{"compound": "amorphous ternary oxide containing gallium and zinc in a mole ratio of 1 to 2", "system": "Zn atom (bonded to 3 O; 3.28 Å from the defect) at an O vacancy (charge +2; the missing O was bonded to 1 Ga and 3 Zn; nearest metals Zn at 2.3 Å, Zn at 2.8 Å, Zn at 3.3 Å, Zn at 3.3 Å and Zn at 3.6 Å)", "method": "HSE06 on r2SCAN geometries", "remark": "such values missed their lab check; a learned potential made the glass; includes a lasting rearrangement of the glass", "C_Q(⁶⁷Zn) [MHz]": 56.1}
{"compound": "clean Cu2O(111)", "system": "ordered monolayer of the amine C10H6F17N (R-NH2 → RNH2*, R = 1H,1H,2H,2H-perfluorodecyl)", "method": "optB88-vdW on rev-vdW-DF2 geometries", "remark": "not checked against measurements; a non-stoichiometric surface may be more stable; a small difference, which magnifies errors; at one density or more, includes a rearrangement of the surface; at one density or more, the reference surface relaxed to a lower form", "differential reaction energy per molecule from 1.61 to 2.15 molecules/nm² (negative = favorable) [eV]": -2.2}
{"compound": "clean AlN(10-10)", "system": "etch step SF6(g) → 3 F (each on 1 Al) + SF3 (on 1 N) (SF6 breaking its S-F bond), 0.93 nm² supercell", "method": "RPBE//r2SCAN+rVV10", "remark": "not checked against measurements", "pre-reaction adsorption energy (negative = favorable) [eV]": 0.22, "E(product) − E(separated reactants) [eV]": -4.82}
{"compound": "reaction Hf(CH3O)(MeCp)(CH3)* → Hf(CH3O)(MeCp)* + CH3* on Hf/N-terminated HfN(100)", "method": "rev-vdW-DF2", "remark": "this method puts whole depositions too far uphill", "ΔE_rxn (species adsorbed separately) [eV]": 0.23}